First-principles data

* LaCuAsI (P-3m1): DFT-r2SCAN static k value 12.4
* RuSi$_4$P$_4$ (#1): r2SCAN+rVV10 static k value 16.4
* InBrF2 (C2/m): r2SCAN+rVV10 static k value 4.9
* USc$_2$O$_5$F$_2$ (#65): DFT-r2SCAN static k value 13.2
* K2Pd(CN)4 (P21/c): DFT-HSE06 static k value 4.6
* GaNa$_2$KO$_3$ (#62): DFT-r2SCAN static k value 13.2
* lithium sulfate (#176): r2SCAN+rVV10 static k value 4.1
* BaCs$_4$I$_6$ (#71): r2SCAN+rVV10 static k value 7.0
* BaSbAsO$_6$ (#149): DFT-r2SCAN static k value 10.0
* sodium cyanate (#160): DFT-HSE06 static k value 4.5
* arsenopyrite-type RuSbTe: DFT-r2SCAN static k value 26.7
* Nb$_2$BaSi$_3$O$_{12}$ (#198): DFT-r2SCAN static k value 13.7